DFT results

low-density amorphous SiO2, one H2O molecule, at the transition state in the bottleneck of one simulation cell, within a ring of 9 Si and 9 O, centered 2.33 Å from the nearest atom of the unperturbed glass, shortest contact H···O 1.86 Å by r2SCAN+rVV10 (remark: the glass is a bond-switching model) => net molecular charge (Bader) -0.03 e, max. bond length (molecule) 0.966 Å, maximum atomic displacement of the glass 0.36 Å, deformation energy of the glass 0.22 eV
organosilicate glass (SiCOH) with one methyl group to three Si (modelled as Si30C10O55H30), one CO molecule, at one cell's bottleneck, centred 0.71 Å from the nearest atom of the undisturbed glass, closest contact C to H 2.41 Å, at the transition state by r2SCAN+rVV10 (remark: the glass is a bond-switching model; the gas only turns or shifts at the saddle; a lower path may be missing) => net molecular charge (Bader) -0.01 e, length of the intramolecular bond (r_intra) 1.135 Å, maximum atomic displacement of the glass 2.50 Å, deformation energy of the glass 0.50 eV
OSG (SiCOH) with two methyl groups per three Si atoms (modeled as Si27C18O45H54), one CO molecule, site of lowest insertion energy in one supercell, nearest atom of the unperturbed glass 2.51 Å from its center, tightest contact O–H 2.55 Å, thermal motion neglected by r2SCAN+rVV10 (remark: the glass is a bond-switching model) => net molecular charge (Bader) -0.02 e, length of the intramolecular bond (r_intra) 1.136 Å, maximum atomic displacement of the glass 0.44 Å, deformation energy of the glass 0.02 eV
Si32P4O74 supercell representing PSG with Si/P = 8, one H2O molecule, at the transition state in the bottleneck of one simulation cell, within a ring of 8 Si and 8 O, centered 1.46 Å from the nearest atom of the unperturbed glass, shortest contact H···O 1.56 Å by r2SCAN+rVV10 (remark: the glass is a bond-switching model; a lower path may be missing) => net molecular charge (Bader) -0.01 e, max. bond length (molecule) 0.998 Å, maximum atomic displacement of the glass 0.88 Å, deformation energy of the glass 1.80 eV